{"formula": "ZnMn4O5", "sg": "P63mc", "case": "(10-11) surface plane", "xc": "r²SCAN+U", "remark": "may be polar", "surface energy [J/m²]": 1.14}
{"formula": "Ag5(BF4)2F4", "sg": "P-1", "case": "(110) surface plane", "xc": "DFT-r2SCAN", "surface energy [J/m²]": 0.26}